Computed values

Task: estimate the PET-OMAD-S (machine-learned potential) result for Ta<sub>3</sub>W<sub>2</sub>C<sub>5</sub> (#139).
Answer: volume 10.7 Å³ per atom

Task: estimate the PBE+D3(BJ) result for W<sub>2</sub>MoS<sub>3</sub>Se<sub>3</sub> (#8).
Answer: volume 18.6 Å³ per atom

Task: estimate the r2SCAN result for NaBiS<sub>2</sub> (#166).
Answer: volume 23.9 Å³ per atom

Task: estimate the PBEsol result for MgNbO<sub>3</sub> (#221).
Answer: volume 12.4 Å³ per atom

Q: What does r2SCAN+D3(BJ) give for Nb<sub>2</sub>W<sub>2</sub>SSe<sub>7</sub> (#156) (at 4 GPa)?
A: The volume is 19.5 Å³ per atom.

Q: What does PBEsol give for In<sub>3</sub>P<sub>2</sub>As (#31)?
A: The volume is 26.3 Å³ per atom.

Q: What does PET-OMAD-S (machine-learned potential) give for InAlO<sub>3</sub> (#8)?
A: The volume is 11.1 Å³ per atom.

Task: estimate the PBEsol result for ScLaBiFeO<sub>6</sub> (#146) (-0.75% uniaxial strain along [0001]) (remark: not the ground state).
Answer: volume 12.7 Å³ per atom